{"compound": "Zr4InGeN2", "space_group": "P-6m2", "system": "neutral N vacancy, 32-atom cell", "method": "r2SCAN", "mean outward shift of the defect site's first shell of neighbours [Å]": 0.047, "largest shift of a host atom [Å]": 0.059}
{"compound": "Ga4AsSb3", "space_group": "Cm, No. 8", "system": "point defect V_Ga^{0} (site 4 of 6), 32-atom host supercell", "method": "r2SCAN", "mean outward shift of the defect site's first shell of neighbours [Å]": -0.245, "largest shift of a host atom [Å]": 0.340}
{"compound": "NpSi2", "space_group": "C2/c", "system": "neutral Si vacancy, 24-atom cell", "method": "PBEsol", "mean outward shift of the defect site's first shell of neighbours [Å]": -0.538, "largest shift of a host atom [Å]": 0.646}
{"compound": "Ti4Ni2P3", "space_group": "Amm2, No. 38", "system": "point defect V_Ti^{0} (site 3 of 3), 36-atom host supercell", "method": "r2SCAN", "mean outward shift of the defect site's first shell of neighbours [Å]": -0.025, "largest shift of a host atom [Å]": 0.084}
{"compound": "BaBiSe3", "space_group": "P-1", "system": "neutral Se vacancy (4-fold site), 30-atom cell", "method": "r2SCAN", "mean outward shift of the defect site's first shell of neighbours [Å]": -1.164, "largest shift of a host atom [Å]": 1.164}
{"compound": "Sr5Ag2In", "space_group": "Fmmm, No. 69", "system": "point defect V_Sr^{0} (4-fold site), 32-atom host supercell", "method": "r2SCAN", "mean outward shift of the defect site's first shell of neighbours [Å]": 0.167, "largest shift of a host atom [Å]": 0.230}
{"compound": "VSnS4", "space_group": "Imma", "system": "neutral V vacancy, 36-atom cell", "method": "r2SCAN", "mean outward shift of the defect site's first shell of neighbours [Å]": 0.192, "largest shift of a host atom [Å]": 0.354}
{"compound": "Ru2NiCu", "space_group": "P4/mmm, No. 123", "system": "point defect Ru_Cu^{0}, 36-atom host supercell", "method": "r2SCAN", "mean outward shift of the defect site's first shell of neighbours [Å]": 0.007, "largest shift of a host atom [Å]": 0.036}
{"compound": "Mg3La2Zn3", "space_group": "R3m, No. 160", "system": "point defect V_Zn^{0} (site 1 of 3), 32-atom host supercell", "method": "r2SCAN", "mean outward shift of the defect site's first shell of neighbours [Å]": -0.001, "largest shift of a host atom [Å]": 0.089}
{"compound": "VHf2TaC4", "space_group": "R-3m, No. 166", "system": "point defect v_V^{0}, 32-atom host supercell", "method": "r2SCAN", "mean outward shift of the defect site's first shell of neighbours [Å]": 0.079, "largest shift of a host atom [Å]": 0.084}
{"compound": "LiVF4", "space_group": "Cmmm, No. 65", "system": "point defect v_V^{0}, 24-atom host supercell", "method": "PBEsol", "mean outward shift of the defect site's first shell of neighbours [Å]": 0.252, "largest shift of a host atom [Å]": 0.396}
{"compound": "Ga3Al3As2Sb4", "space_group": "Pm, No. 6", "system": "point defect Ga_Sb^{0} (site 3 of 4), 24-atom host supercell", "method": "r2SCAN", "mean outward shift of the defect site's first shell of neighbours [Å]": -0.119, "largest shift of a host atom [Å]": 0.182}
{"compound": "Ta6NbWC8", "space_group": "Immm", "system": "neutral Ta vacancy (site 1 of 3), 32-atom cell", "method": "r2SCAN", "mean outward shift of the defect site's first shell of neighbours [Å]": 0.003, "largest shift of a host atom [Å]": 0.139}
{"compound": "Ti2GeN", "space_group": "R-3m, No. 166", "system": "point defect V_Ge^{0}, 28-atom host supercell", "method": "r2SCAN", "mean outward shift of the defect site's first shell of neighbours [Å]": -0.057, "largest shift of a host atom [Å]": 0.111}
{"compound": "MgCd2Zn3Te6", "space_group": "Cm, No. 8", "system": "point defect Mg_Zn^{0} (site 1 of 3), 36-atom host supercell", "method": "r2SCAN", "mean outward shift of the defect site's first shell of neighbours [Å]": 0.110, "largest shift of a host atom [Å]": 0.112}
{"compound": "OsTlCl6", "space_group": "R-3m, No. 166", "system": "point defect V_Tl^{0}, 32-atom host supercell", "method": "r2SCAN", "mean outward shift of the defect site's first shell of neighbours [Å]": 0.039, "largest shift of a host atom [Å]": 0.093}
{"compound": "Ti2MoAl", "space_group": "P4/mmm", "system": "neutral Mo vacancy, 32-atom cell", "method": "r2SCAN", "mean outward shift of the defect site's first shell of neighbours [Å]": -0.024, "largest shift of a host atom [Å]": 0.114}
{"compound": "MgIn2SnO6", "space_group": "R3, No. 146", "system": "point defect Mg_Sn^{0}, 40-atom host supercell", "method": "r2SCAN", "mean outward shift of the defect site's first shell of neighbours [Å]": 0.014, "largest shift of a host atom [Å]": 0.106}
{"compound": "IrGeSe", "space_group": "P-1, No. 2", "system": "point defect Ge_Ir^{0}, 36-atom host supercell", "method": "r2SCAN", "mean outward shift of the defect site's first shell of neighbours [Å]": 0.102, "largest shift of a host atom [Å]": 0.161}
{"compound": "Ti4Rh3", "space_group": "R-3, No. 148", "system": "point defect V_Ti^{0} (next to 8 Ti), 28-atom host supercell", "method": "r2SCAN", "mean outward shift of the defect site's first shell of neighbours [Å]": -0.067, "largest shift of a host atom [Å]": 0.071}
{"compound": "Cd5HgS3Se3", "space_group": "Cm", "system": "neutral Se vacancy (site 3 of 3), 36-atom cell", "method": "HSE06", "mean outward shift of the defect site's first shell of neighbours [Å]": -0.347, "largest shift of a host atom [Å]": 0.677}
{"compound": "Sc4IrCu2Zn", "space_group": "R-3m, No. 166", "system": "point defect V_Sc^{0} (8-fold site), 32-atom host supercell", "method": "r2SCAN", "mean outward shift of the defect site's first shell of neighbours [Å]": -0.086, "largest shift of a host atom [Å]": 0.320}
{"compound": "La2CoZnBi", "space_group": "P4/mmm, No. 123", "system": "point defect Zn_Bi^{0}, 30-atom host supercell", "method": "PBEsol", "mean outward shift of the defect site's first shell of neighbours [Å]": 0.015, "largest shift of a host atom [Å]": 0.031}
{"compound": "Mg14GaSn", "space_group": "Amm2, No. 38", "system": "point defect Ga_Mg^{0} (site 2 of 7), 32-atom host supercell", "method": "r2SCAN", "mean outward shift of the defect site's first shell of neighbours [Å]": -0.044, "largest shift of a host atom [Å]": 0.080}